Simulation summary

At the r2SCAN+rVV10 level, C14H20O3S (space group C2) shows a formation energy of -0.20 eV atom⁻¹.